With r2SCAN+rVV10, we obtain for a substrate-free HfO2 film 3 cation layers thick, cut parallel to the (112) plane of the tetragonal P42/nmc crystal (indexed on a 3.6 × 3.6 × 5.2 Å cell, bare, held to its symmetry) (remark: this method missed its lab check; keeps its phase only while its symmetry is held) a change from the bulk in the spacing between cation layers 1 and 2 (counted from the surface, mean of both faces) of -6.2 %.